First-principles data

## K2SrC2O6 [R-3m], on the lattice of K2CaC2O6
DFT (PBEsol) results
remark: doubtful
average electron effective mass: 0.72 m0

## Sr2ZrSnO6 [P4/mmm]
DFT (PBE) results
remark: doubtful: it includes the strain energy of another functional's geometry
E_f: -2.86 eV per atom

## Cu2NiSn [Amm2], +1.5% uniaxial strain along [100]
DFT (PBEsol) results
a-axis lattice constant: 4.316 Å
b lattice parameter: 5.403 Å
cell parameter along the c axis: 9.169 Å
density ρ: 9.459 g/cm^3
mean distance to the closest neighbouring atom: 2.562 Å
smallest first-neighbour distance of copper: 2.510 Å

## InPN2 [P3m1], on the lattice of InBN2
DFT (PBEsol) results
electronic density of states near the Fermi level (within about 0.2 eV): 0.431 states/eV per atom
⟨vF⟩: 3.304 10⁵ m/s

## CdZn2Te3 [C2221], +1.5% biaxial strain in the (100) plane
bond-order (force field) results
energy difference ΔE with respect to the unstrained lattice: 2.392 meV atom⁻¹
direction-averaged in-plane stress σip (positive for tension): 0.851 GPa

## HgZnSiSe4 [I-4]
MS2 results
average electron effective mass: 0.17 m0

## WReSe4 [P21/m]
PBE+D3(BJ) results
density ρ: 9.395 g/cm^3
mean distance to the closest neighbouring atom: 2.521 Å
a-axis lattice constant: 5.893 Å
b lattice parameter: 3.275 Å
cell parameter along the c axis: 12.63 Å
β (conventional cell): 95.85 degrees

## CdHg2SeTe2 [P3m1]
DFT (PBEsol) results
lowest ω_opt(Γ) (< 0 if imaginary): 20.69 cm-1